Calculated properties

## RbKHF [R3m]
r2SCAN results
mean Bader atomic volume of rubidium: 28.4 Å3
mean Bader atomic volume of potassium: 22.1 Å3
mean Bader atomic volume of hydrogen: 19.8 Å3
mean Bader atomic volume of fluorine: 18.9 Å3

## O8 Se2 Sr1 U1 [P1̄]
r2SCAN results
mean Bader atomic volume of strontium: 16.6 Å3
mean Bader atomic volume of uranium: 14.8 Å3
mean Bader atomic volume of selenium: 16.9 Å3
mean Bader atomic volume of oxygen: 16.5 Å3

## Au1 Pt2 Ru1 [R3̄m]
r2SCAN results
mean Bader atomic volume of ruthenium: 13.4 Å3
mean Bader atomic volume of platinum: 15.9 Å3
mean Bader atomic volume of gold: 16.2 Å3

## C4H12Si [Pnma]
r²SCAN+rVV10 results
mean Bader atomic volume of silicon: 4.5 Å3
mean Bader atomic volume of carbon: 14.6 Å3
mean Bader atomic volume of hydrogen: 7.4 Å3

## Al1 Ca12 Zn6 [Im3̄]
r2SCAN results
mean Bader atomic volume of calcium: 18.8 Å3
mean Bader atomic volume of zinc: 45.3 Å3
mean Bader atomic volume of aluminum: 71.2 Å3

## Ag12 Sr1 [I4/mmm]
r2SCAN results
mean Bader atomic volume of strontium: 19.5 Å3
mean Bader atomic volume of silver: 19.4 Å3

## Pt1 Sc4 [I4/m]
r2SCAN results
mean Bader atomic volume of scandium: 18.6 Å3
mean Bader atomic volume of platinum: 35.1 Å3

## Sr3Ag3Ga [C2/m]
r2SCAN results
mean Bader atomic volume of strontium: 22.7 Å3
mean Bader atomic volume of silver: 36.2 Å3
mean Bader atomic volume of gallium: 25.5 Å3

## P1 Pd1 Ti1 [Pnma]
r2SCAN results
mean Bader atomic volume of titanium: 10.2 Å3
mean Bader atomic volume of palladium: 16.1 Å3
mean Bader atomic volume of phosphorus: 16.8 Å3

## H9 K1 Rb1 Re1 [Pnma]
r2SCAN results
mean Bader atomic volume of rubidium: 27.7 Å3
mean Bader atomic volume of potassium: 23.7 Å3
mean Bader atomic volume of rhenium: 13.5 Å3
mean Bader atomic volume of hydrogen: 9.9 Å3

## Fe1 La4 S10 Sb2 [Pbcm]
r2SCAN results
mean Bader atomic volume of lanthanum: 20.5 Å3
mean Bader atomic volume of iron: 11.8 Å3
mean Bader atomic volume of antimony: 19.7 Å3
mean Bader atomic volume of sulfur: 25.4 Å3

## Bi1 Br6 Cs1 In2 [R3]
r²SCAN+rVV10 results
mean Bader atomic volume of cesium: 42.9 Å3
mean Bader atomic volume of bismuth: 22.3 Å3
mean Bader atomic volume of indium: 30.7 Å3
mean Bader atomic volume of bromine: 42.2 Å3

## P4 Sb1 Y6 [Cmcm]
r2SCAN results
mean Bader atomic volume of yttrium: 17.2 Å3
mean Bader atomic volume of antimony: 45.0 Å3
mean Bader atomic volume of phosphorus: 31.4 Å3

## YbCd2 [P63/mmc]
r2SCAN results
mean Bader atomic volume of ytterbium: 19.9 Å3
mean Bader atomic volume of cadmium: 26.3 Å3

## AgCuMgF6 [C2/c]
r²SCAN+U results
mean Bader atomic volume of silver: 15.7 Å3
mean Bader atomic volume of copper: 8.9 Å3
mean Bader atomic volume of magnesium: 4.5 Å3
mean Bader atomic volume of fluorine: 13.9 Å3

## InSn2Te3 [Immm]
r²SCAN+rVV10 results
mean Bader atomic volume of indium: 23.6 Å3
mean Bader atomic volume of tin: 25.5 Å3
mean Bader atomic volume of tellurium: 37.0 Å3